gallium monophosphide in P6₃mc, No. 186, wurtzite-type, stretched along [0001] with transverse and shear stresses relaxed to zero by PBEsol (remark: the same calculation in r2SCAN missed its lab check) -> tensile σ_ideal (first true-stress peak) 16.2 GPa
Mo(PhMe)2 adsorbed on Mo(110) precovered with 9.1 NH per nm², slab area 1.75 × 10⁻¹⁴ cm² per cell by rev-vdW-DF2 (remark: the layer has a lower arrangement that the search missed) -> d_min(C–Mo), adsorbate C to surface Mo 2.28 Å, longest Mo-C bond length in the adsorbate 2.40 Å, length of the longest C-C bond within the adsorbed species 1.52 Å
CoCp(CO)2 adsorbed on aminated monoclinic HfO2(001), with 3.8 bridging NH2 and 3.8 bridging OH per nm², intact molecule, surface coverage 0.95 nm^-2 by ωB97M-V//r2SCAN+rVV10 (remark: not checked against measurements; the surface is metastable, as it has a lower form; at best metastable, as a reacted form is lower in r2SCAN+rVV10) -> adsorption energy, negative when adsorption is favourable -0.78 eV
4H-carborundum in P6₃mc, No. 186, V_Si-C_Si complex, lowest formation energy configuration for each q by DD-r2SCAN (remark: the spin is unsure; not checked against measurements) -> lowest eigenvalue of the elastic dipole tensor in charge state 0 (positive for lattice expansion) -14.8 eV, middle principal value of the elastic dipole tensor Pij at q = 0 (positive = expands the crystal) -8.2 eV, highest principal component of the elastic dipole tensor, P_max (charge state 0, positive for expansion of the host) -5.3 eV
β-Si3N4(0001) with 6.0 NH2 and 6.0 NH per nm², band of the Si-N stretch of NH bonded to Mo and Si (mixed with the Si-N stretch of NH2 bonded to Si; Mo-N stretch of NH bonded to Mo and Si; one mode per cell) at the reacting site after the step N-H* + Mo(NtBu)2(NMe2)2 → N-Mo(NtBu)2(NMe2)* + HNMe2, 1.5 nm² cell by r2SCAN+rVV10 (remark: such values missed their lab check in r2SCAN+rVV10; the product may have lower forms) -> harmonic frequency 883 cm-1
SiBCN (amorphous, 8 at% H, model formula Si₂₈B₂₄N₅₄C₈H₁₀), reaction B-C + HBr → B-Br + H-C of one molecule with one B-C bond, one typical scissile bond (1.55 Å), attack at B bearing 2 N and 1 C, leaving-group C attached to 2 B and 2 Si at 99°, 111° and 118° to the scissile bond by PBE0-D3(BJ) on r2SCAN+rVV10 geometries (remark: the same calculation in r2SCAN+rVV10 missed its lab check on reaction energies; the glass is a bond-switching model; this glass's gap and easiest reactions may be those of defects; the molecule splits at another bond first) -> ΔE_rxn (vs. free molecule + empty glass, negative = favourable) 0.68 eV
aqueous scission of the silicon–nitrogen bond in SiF₃-N(CH₃)₂ (a molecular model for SiCN) by HF in the presence of H₃O⁺, 3 additional explicit water molecules, 1 M preassociated etchant, associative pathway by LC-ωPBE-D3(BJ)/SMD//B3LYP-D4 (remark: this method missed its lab check; the change with temperature is unreliable; ωB97M-V's Si-N barriers are far below those from measured etch rates) -> log10(k_Eyring/s⁻¹) per bond at 80 °C with 1 mol/L pre-associated etchant 2.1
a-Ta₂O₅ (4.7 OH/nm²), surface O atom (bonded to 2 Ta, and to Ta of the adsorbate; 1.8 Å below the adsorbate-free surface's top heavy atom) beside the adsorbed product of the step O-H* + Ta(NMe2)5 → O-Ta(NMe2)4* + HNMe2, coverage = 0.79/nm2 by r2SCAN ΔSCF on r2SCAN+rVV10 geometries (remark: its lab check passed, but had no case like this; one small patch, and a learned potential made the glass; the surface is metastable, as it has a lower form; the product may have lower forms) -> BE(O 1s) relative to E_vac of the surface prior to adsorption (single-line experimental calibration) 535.23 eV, O 1s BE shift from the substrate signal 0.00 eV, initial-state contribution to the O 1s core-level shift relative to the substrate peak -0.01 eV, final-state contribution to the O 1s core-level shift relative to the substrate peak 0.01 eV
sapphire (aluminum(III) oxide), Feᵢ defect, spin magnetic moments of 3 and 2 μB in charge states +1 and 0, respectively by DD-r2SCAN (remark: such barriers missed their lab check, and real ones can be far lower) -> classical electron capture barrier at charge +1 from the configuration coordinate diagram 0.07 eV, Marcus barrier height for electron trapping at the defect with charge +1 0.06 eV
H-covered Ge(111), reaction GeH3SiH3(g) + H* → SiH3* + GeH4(g) (exchange with a surface group; the two bonds swap partners) at a surface Ge atom, 1.25 nm² cell by transition-state theory on HSE06-D3(BJ)//r2SCAN+rVV10 (remark: not checked against measurements) -> log10 of the rate in s⁻¹ per unoccupied site for gas-phase reactant at 1 Torr crossing the barrier at 300 °C -13.4, log10 of the rate in s⁻¹ per unoccupied site for gas-phase reactant at 1 Torr crossing the barrier at 400 °C -11.0, log10 of the rate in s⁻¹ per unoccupied site for gas-phase reactant at 1 Torr crossing the barrier at 500 °C -9.2, log10(k/s⁻¹) from the adsorbed state at 300 °C -5.7, log10(k/s⁻¹) from the adsorbed state at 400 °C -3.0, log10(k/s⁻¹) from the adsorbed state at 500 °C -0.9
surface reaction NH* + O* → OH* + N* on the Hf/N-terminated HfN(100) surface by rev-vdW-DF2 (remark: this method missed its lab check) -> activation energy relative to the separately adsorbed reactants 0.92 eV
initially bare TiN(100), after 2.8 exchanges per nm² of N for 3 Cl, one impact of a neutral 25 eV Ar atom, incident along the normal, aimed at a point 0.1 Å from the highest Ti atom, on a line that passes 0.10 Å from Ti at the top and 0.09 Å from N 1.9 Å below the top, slab at 0 K, at the moment of the greatest force on the projectile by r2SCAN molecular dynamics (remark: one trajectory, not a mean) -> total force on the impinging particle 54.5 eV/Å, rNN(projectile–Ti) 1.52 Å, depth of the projectile relative to the highest host atom (positive below, negative above) -1.41 Å, projectile's kinetic energy 4.90 eV
bixbyite In2O3 in Ia-3, Y on In's site, on the In site with 6 O neighbours at a mean 2.19 Å, net spin 1 μB at charge +1 and 0 μB at charge 0 by HSE06 (remark: such values missed their lab check) -> effective vibrational quantum ħΩ at charge +1 along the generalized coordinate Q between charge states +1 and 0 24 meV, lattice relaxation energy in charge state 0, starting from the relaxed structure of charge state +1 1.32 eV, S (q = 0, from the q = +1 geometry) 34, effective vibrational quantum ħΩ at charge 0 along the generalized coordinate Q between charge states +1 and 0 36 meV, free-to-bound emission linewidth at 0 K (electron capture in charge state +1) 0.59 eV
the third transition state in the aqueous cleavage of the Si-Ge bond of SiH-Ge at a corner of a ten-atom cage cut from silicon and capped with H, as on a (111) face, with Si elsewhere (a cluster model of SiGe) by water, 3 further explicit waters, in pure water, associative path; at this point: 2 H transfers by B3LYP-D4/C-PCM -> Si(central)–Ge(leaving) bond length 4.133 Å, absolute value of the imaginary frequency 860 cm-1
amorphous In-Ga-Zn-O (In:Ga:Zn = 1:1:4), O atom (bonded to 1 Ga and 3 Zn; 3.31 Å from the defect) at an O vacancy with one H 3.8 Å away (charge -1; as H on metal; the missing O was bonded to 1 In, 1 Ga and 2 Zn; the metals nearest to the vacant site are Zn at 1.6 Å, In at 1.6 Å, Zn at 2.1 Å, Zn at 2.4 Å and Ga at 2.9 Å) by r2SCAN (remark: such values missed their lab check; a learned potential made the glass; it may ionize in a larger cell; metals trap two of the electrons, and in HSE06 such forms are almost never as stable as charge +1; the sign means little, as η is near 1) -> C_Q(¹⁷O) 2.24 MHz, electric field gradient asymmetry parameter 0.99
m-HfO₂(001) on a-SiO₂, O atom (bonded to 4 Hf at 2.08 to 2.25 Å; 2.6 Å from the defect's centre; 5.1 Å into the monoclinic HfO2 from the interface) at an O vacancy (charge -2; 5.9 Å into the monoclinic HfO2 from the interface) in a stack by HSE06 (remark: one small model of the interface) -> oxygen partial atomic charge (IAO scheme, ground state) -0.74 e
O-doped AlAs (F-43m, 6.25% of As sites substituted, 1.4×10²¹ cm⁻³), neutral impurities periodically arranged on sites of 3m symmetry, undoped crystal's r2SCAN cell dimensions, no spin-orbit interaction by TASK on r2SCAN geometries (remark: not checked against measurements) -> calculated mean height above the valence band edge of the majority-spin impurity band in the forbidden gap 1.18 eV, calculated lower edge of the spin-up (majority) impurity band in the bandgap relative to EV 0.88 eV, calculated energy from the top of the valence band to the top of the majority-spin impurity band within the bandgap 1.24 eV, occupation of the spin-up (majority) impurity band in the bandgap 100 %, fraction of the majority-spin in-gap impurity band localized on O 13 %, combined contribution of the sites adjacent to the O dopant to the spin-majority defect band in the gap 36 %
amorphous oxide of In and Zn in the atomic ratio 1:5, O atom (bonded to 4 Zn at 1.93 to 1.99 Å), non-defective cell, melt-quench realization 5 by r2SCAN (remark: such values missed their lab check; a learned potential made the glass) -> C_Q(¹⁷O) -2.28 MHz, electric field gradient asymmetry parameter 0.23
gas-phase dissociative electron attachment e⁻ + CrO2Et2 → Cr(O)Et2 + O⁻ by B2GP-PLYP-D3(BJ)//ωB97X-D3(BJ) (remark: not checked against measurements; the double hybrid and the other functionals disagree; spin-contaminated) -> thermodynamic threshold (T = 0 K) 5.24 eV
an extra Mg atom in amorphous SiOₓ with x = 1.75, mean over cells' lowest sites by HSE06 on r2SCAN geometries (remark: not checked against measurements; the glass is a bond-switching model) -> (2+/0) thermodynamic transition level above the valence band edge 2.76 eV
amorphous In-Ga-Zn oxide (In:Ga:Zn = 1:2:1), O atom (bonded to 2 In and 1 Zn; 3.02 Å from the defect) at an O vacancy holding one H (charge -1; as H on metal; the missing O was bonded to 1 In and 2 Ga; nearest metals Ga at 1.9 Å, In at 2.0 Å, Ga at 2.5 Å, Zn at 2.7 Å and In at 3.1 Å) by r2SCAN (remark: not checked against measurements; a learned potential made the glass; metals trap two of the electrons, and in HSE06 such forms are almost never as stable as charge +1; includes a lasting rearrangement of the glass; without the cell's charged background, about 0.2 eV higher per unit of positive charge; with the core hole its sign may differ) -> initial-state oxygen 1s core-electron binding energy minus its mean value in the film without defects -0.41 eV, initial-state O 1s core-level binding energy shift relative to the same atom in the defect-free structure 0.01 eV
N in fcc Ir (at the Σ3 (112)[11̄0] STGB), interstitial solute, areal density 1.38 nm⁻² by PBEsol + Landauer transport (remark: the same calculation in r2SCAN missed its lab check on pure metals' clean boundaries; may not be converged) -> RA_doped − RA_clean -0.063 fΩ m², resistance–area product (RA) 0.499 fΩ m², mean electron reflectivity 50.1 %, Landauer conductance divided by cross-sectional area 1.003 ×10¹⁵ S/m²
amorphous In-Ga-Zn oxide (In:Ga:Zn = 4:2:3), O atom (neighbours Zn at 2.00 Å (which has 3 O), Zn at 2.10 Å (4 O), In at 2.12 Å (3 O), In at 2.21 Å (6 O); 2.72 Å from the defect) at an O vacancy holding one H (charge 0; as H on metal; the missing O was bonded to 2 In and 2 Zn; nearest metals In at 1.9 Å, Zn at 2.2 Å, In at 2.3 Å, Zn at 2.3 Å and In at 3.3 Å) by LAK on r2SCAN geometries (remark: a learned potential made the glass; this form is never the stable one in HSE06) -> local s spin magnetization inside the PAW sphere 0.004 electrons, p component of the local spin magnetization in the PAW sphere 0.040 electrons
rearranged, initially bare monoclinic ZrO₂(001) surface in which 5.6 O atoms per nm² have each been replaced by 2 Br, removal of one surface atom as ZrBr4(g), periodic surface cell, 1.07 nm² in area by RPBE//r2SCAN+rVV10 (remark: not checked against measurements; a rebuilt layer, which a real surface needn't reach; an upper bound) -> ΔE_rem (minimum over sites found, any ligands supplied by the surface) -0.54 eV
hydrolytic Si–Si scission of SiF₃-Si(GeH₃)₃, a cluster model for SiGe, in water, in neat water with 3 additional explicit waters, associative route by ωB97M-V/SMD//B3LYP-D4 (remark: this method missed its lab check; in ωB97M-V/SMD it lies below a neighboring minimum, so is no barrier from that side) -> free energy of the third transition state (2 hydrogen transfers) relative to the isolated reactants at 25 °C 65.1 kJ/mol
low-density a-InGaZnO₄ (ρ = 5.53 g/cm³), In atom (bonded to 6 O; 3.68 Å from the defect) at an O vacancy holding two H (charge 0; as two H on metals; the missing O was bonded to 3 In and 1 Ga; nearest metals Ga at 1.9 Å, In at 2.3 Å, In at 2.4 Å, In at 2.8 Å and Zn at 3.3 Å) by r2SCAN (remark: not checked against measurements; a learned potential made the glass; includes a lasting rearrangement of the glass; with the core hole its sign may differ) -> initial-state indium 1s core-electron binding energy minus its mean value in the film without defects -0.35 eV, initial-state In 1s core-level binding energy shift relative to the same atom in the defect-free structure -0.12 eV
an adatom of Ta on free-standing monolayer 2H-WS2 by HSE06 (remark: the same atoms are lower as another defect; such values missed their lab check) -> (+/0) thermodynamic transition level above the valence band edge 1.10 eV, (+/0) thermodynamic transition level below the conduction band edge 1.26 eV, ε(+1/0) − E_vac -5.01 eV, (0/−) thermodynamic transition level above the valence band edge 2.14 eV, (0/−) thermodynamic transition level below the conduction band edge 0.22 eV, ε(0/-1) − E_vac -3.97 eV
clean (0001) surface of hexagonal La₂O₃, C atom (bonded to N and 2 C, and to La of the surface) of intact adsorbed aniline, coverage = 0.83/nm2 by r2SCAN ΔSCF on r2SCAN+rVV10 geometries (remark: not checked against measurements; a little less sure, as it converged slowly) -> shift in carbon 1s binding energy from that of carbon bonded to nitrogen and 2 carbon atoms in aniline vapour -0.38 eV, final-state (screening) part of the C 1s shift (relative to C bonded to N and 2 C in gaseous aniline) -1.19 eV
hydroxylated anatase TiO2(001), with 4.7 terminal OH per nm², C atom (in C3H8O2Ti; bonded to H, O and 2 C) of the adsorbed product of the step (O)2Ti(OiPr)2* + H2O → (O)2Ti(OH)(OiPr)* + iPrOH (earlier: Ti(OiPr)4 binds at O-H and loses OiPr as iPrOH, then the grafted group loses OiPr as iPrOH to another O-H), coverage 0.78 per nm² by r2SCAN+rVV10 (remark: the real surface's full reconstruction is left out; the product may have lower forms) -> d(C–H) 1.10 Å, d(C–O) 1.43 Å, C–C bond length 1.52 Å, vertical position with respect to the top non-H surface atom prior to adsorption 2.9 Å
elementary step CH₃CHCH₂N(CH₃)CH₃* + * → CH₃CHCH₂* + N(CH₃)₂* on Al-terminated Ni₂Al₃(101̄1) by rev-vdW-DF2 (remark: not checked against measurements) -> ΔE_rxn (species adsorbed separately) -0.87 eV
a bilayer of GaSe-type Ga2SSe (S-Ga-Ga-Se from the bottom) on PtSe2 in AbC CaaC stacking, sites lettered from the bottom, anions in capitals, strained to a common lattice by optB86b-vdW (remark: not checked against measurements; sensitive to the choice of valence shells) -> energy relative to AbC AbbA stacking 82.57 meV per unit cell, distance from the top atomic plane of the lower layer to the bottom atomic plane of the upper layer 3.748 Å
amorphous In-Ga-Zn-O (In:Ga:Zn = 1:3:6), O atom (of a hydroxyl; neighbours Zn at 1.98 Å (which has 4 O), Zn at 2.15 Å (5 O), In at 2.33 Å (6 O); H at 0.983 Å; 0.98 Å from the defect) at interstitial H (charge +1; as a hydroxyl; nearest metals Zn at 2.4 Å, Zn at 2.4 Å, Zn at 2.5 Å, In at 2.8 Å and Ga at 2.8 Å) by r2SCAN ΔSCF (remark: a learned potential made the glass; includes a lasting rearrangement of the glass; without the cell's charged background, about 0.2 eV higher per unit of positive charge) -> ΔEB(O 1s) with respect to the pristine-film O average 1.33 eV